Simulation summary

Q: What does optB86b-vdW give for GeSi7 [Amm2] (+1% biaxial strain in the (100) plane, other dimensions held)?
A: The electron effective mass is 0.31 m₀.

Task: estimate the PBEsol result for Ti5C2N3 [C2/m, no. 12].
Answer: volume per atom 9.6 Å³/atom